When Y2C3N6 in C2/m (+1% uniaxial strain along [010]) is calculated with DFT (PBEsol), the energy relative to the unstrained structure is 0.354 meV/atom and the uniaxial stress σ (positive in tension) is 1.042 GPa.
When ordered Na0.5Li0.5BC in P-6m2 (uniaxial [0001] strain of +3%, laterally clamped) is calculated with HSE06@PBE, the calculated bandgap is 1.57 eV.